First-principles data

1. Ba5Pu2O12 (#2): r2SCAN+U mean Bader atomic volume of barium 25.9 Å^3, mean Bader atomic volume of plutonium 13.0 Å^3, mean Bader atomic volume of oxygen 16.6 Å^3
2. NaGdRe4O16·4H2O (#118): r2SCAN shifted to the HSE06 gap real part of the refractive index at 589 nm with the electric field perpendicular to c 1.86, index of refraction along c at a wavelength of 589 nm 1.84